First-principles data

When CoP2 (P2_1/c) is calculated with r2SCAN meta-GGA, the formation energy per atom is -0.5 eV atom⁻¹.
We ran r2SCAN meta-GGA on Ta3Zn3N (Fd-3m) and found that its incompressibility is 203 GPa.
When the 99Ru Mössbauer spectrum of Sc4RuPd2Sn (R-3m) is calculated with r2SCAN meta-GGA, the Ru Mössbauer isomer shift with respect to ruthenium metal is 0.10 mm/s, the ruthenium nuclear quadrupole coupling e²Qq is 0.34 mm/s, the principal component of the electric field gradient at the ruthenium site is 4.34 ×10²¹ V/m² and the EFG asymmetry (Ru) is 0.00.
When W2RhPt5 (Amm2) is calculated with r2SCAN meta-GGA, the maximum ρλ over the transport axes is 43.7 ×10⁻¹⁶ Ω m².
When La2Ru2Zn (C2/c) is calculated with r2SCAN meta-GGA, the PDOS(EF) of lanthanum 5d orbitals per eV per atom of La is 0.30, the PDOS(EF) of lanthanum 4f orbitals per eV per atom of La is 0.031, the PDOS(EF) of ruthenium 4d orbitals per eV per atom of Ru is 0.37 and the PDOS(EF) of zinc 3d orbitals per eV per atom of Zn is 0.009.
When Ca4AgCd3 (R-3m) is calculated with r2SCAN meta-GGA, the formation energy per atom is -0.3 eV atom⁻¹.
We ran r2SCAN + SOC on Rb5InPb8 (R-3m) and found that its VB spin splitting is 0.00 meV, its valence-band spin-splitting constant is 0.00 eV Å, its CB spin splitting is 0.00 meV and its spin-splitting coefficient αCB is 0.00 eV Å.
When La4SnSb2Te (I-4m2) is calculated with r2SCAN+rVV10, the electronic DOS at the Fermi energy is 0.16 per eV per atom.